* 2H-tungsten diselenide, O–vacancy defect pair (O_Se–V_W), 2H polytype, at the measured lattice, charge 0, Cs symmetry, local vibrational mode: the 2nd highest of 4, an asymmetric W-O-W stretch: HSE (remark: the ground state's spin is unsure) harmonic wavenumber 446 cm-1